DFT results

Formula; Space group; System; Method; Remark; Result
WAu; Cmme; on the lattice of NbAu; r²SCAN; -; "nearest-neighbor distance averaged over all atoms 2.836 Å; average nearest-neighbor distance at the 12-coordinate W site 2.906 Å"
Cd₃Zn₂S₄Te; #44; -; SevenNet-l3i5 (machine-learned potential); -; formation energy from the elements -0.6 eV atom⁻¹
La6Pb3O2; I4/mmm; -; MACE-MPA-0 (machine-learned potential); -; lowest zone-center optical phonon frequency (negative if imaginary) 30.43 cm^-1
FeRh₂In; #123; 12 GPa; PBEsol; -; "density of states within about 0.2 eV of the Fermi energy 0.839 states/eV per atom; mean Fermi speed 2.305 10⁵ m/s; electron spin polarization in an energy window around E_F -73.63 %; maximum local spin moment 3.171 μ_B"
KLaZr₂O₆; #44; -; PBEsol; -; "lowest zone-center optical phonon frequency (negative if imaginary) -92.63 cm^-1; direction-averaged optical dielectric constant 4.902; n_∞ (orientational average) 2.214"
Zr₂Zn₂Al₃In; #69; -; PBEsol; -; formation energy from the elements -0.4 eV atom⁻¹
Au3Al; P4/mmm; -; LDA (VWN); doubtful; mean Fermi speed 10.40 10⁵ m/s
Zr₂CrFe₃; #166; -; PBEsol; not the ground state; "c13 143.8 GPa; c33 251.4 GPa; c44 46.04 GPa; highest zone-center phonon frequency of the computed cell 323.5 cm^-1; maximum local spin moment 0.802 μ_B; Voigt-Reuss-Hill Poisson ratio ν_VRH 0.354"